DFT results

isolated Ru adatom on Au(111) under 3% biaxial tensile strain by RPBE (remark: not checked against measurements; the adatom is metastable, as it's lower once it enters or rearranges the surface; probably depends on the cell's size) → barrier for replacement of a surface-layer atom by the adatom (exchange process) 0.087 eV
a single Ta adatom on Mo(211) by r2SCAN+rVV10 (remark: this method missed its lab check on barriers; the program warned about an electronic state; the slab's magnetism may be an artefact) → barrier for replacement of a surface-layer atom by the adatom (exchange process) 1.334 eV
a single Cu adatom on Ta(110) with Sb in a quarter of its top layer by RPBE (remark: not checked against measurements; the adatom is metastable, as it's lower once it enters or rearranges the surface; probably depends on the cell's size; the added element's arrangement is assumed) → barrier for replacement of a surface-layer atom by the adatom (exchange process) 0.668 eV
single Nb adatom on the Zr(0001) surface by GGA-PBEsol (remark: the same calculation in r2SCAN+rVV10 missed its lab check on barriers; probably depends on the cell's size) → barrier for replacement of a surface-layer atom by the adatom (exchange process) 0.343 eV